Calculated properties

Formula  Symmetry  Functional  Shear modulus [GPa]  Young's modulus [GPa]
TiWO₄  P2₁/c, no. 14  r²SCAN  113  296
Zn₂PtO₄  P2/c, no. 13  r²SCAN  58  156
Ti₄Hg₂Zn₃  I4/mmm, no. 139  r²SCAN  39  104
K₃SbO₄  P2/c, no. 13  r2SCAN+rVV10  24  64
Lu₅MgAl₅SiO₁₈  P2₁, no. 4  r²SCAN  129  323
Na₂Y₄SnSe₂S₆  C2/m, no. 12  r²SCAN  32  78
Mg₂ZnS₃  Cmc2₁, no. 36  r²SCAN  24  65
NaCdIn₃(P₂S₆)₃  R3, no. 146  r2SCAN+rVV10  13  33